1. Cu₁₅In₄ in P4/mmm, Pb_{In} (site 1 of 2), x_Pb = 25%: DFT-r2SCAN lattice constant a 3.845 Å, lattice constant c 18.04 Å, mean distance from the doped site to its 12 nearest neighbours 2.750 Å, change in volume per atom 1.799 %
2. rock-salt chromium(III) nitride, Sc_{Cr}, 1 in every 16 substituted: DFT-r2SCAN (remark: not the ground state) lattice constant a 4.199 Å, mean distance from the doped site to its 6 nearest neighbours 2.168 Å, change in volume per atom 1.216 %
3. In5P3S3 in Pm: DFT-r2SCAN lattice constant a 4.102 Å, lattice constant b 12.27 Å, lattice constant c 5.847 Å
4. MnCu2Ni in P4/mmm: DFT-PBEsol lattice constant a 3.565 Å, lattice constant c 3.645 Å, density 8.626 g/cm³, mean distance to the nearest neighbour 2.521 Å, mean distance from Cu to its 12 nearest neighbours 2.540 Å
5. TaSn₂S₃Se₃ in P3m1, Te_{Se} (site 1 of 3), 1 in every 12 substituted: r2SCAN+D3(BJ) lattice constant a 3.653 Å, lattice constant c 18.36 Å, mean distance from the doped site to its 3 nearest neighbours 2.834 Å, change in volume per atom 1.294 %
6. TiSn₃S₄Te₄ in C2: DFT-r2SCAN lattice constant a 12.98 Å, lattice constant b 7.807 Å, lattice constant c 7.675 Å
7. CaNi₅Al₇ in Imm2: DFT-r2SCAN lattice constant a 4.966 Å, lattice constant b 8.594 Å, lattice constant c 8.431 Å
8. ZrCl₂I₂ in P2/c, Se_{Cl}, 1 in every 12 substituted: r2SCAN+D3(BJ) lattice constant a 6.474 Å, lattice constant b 8.805 Å, lattice constant c 6.277 Å, mean distance from the doped site to its 2 nearest neighbours 2.673 Å, change in volume per atom 0.237 %